Calculated properties

SCAN+rVV10 predicts that Cd substituting for Ni in BaNiO3 (P63mc) (1 in 6) has a net spin moment of the cell of 1.999 μB and a largest spin moment on one atom of 0.245 μB.
r²SCAN gives neutral antisite gallium on the arsenic sublattice (site 3 of 3) in AlAs7Ga6 (R3) (42-atom simulation cell, with respect to the elemental phases) (remark: doubtful) a formation energy of 2.5 eV.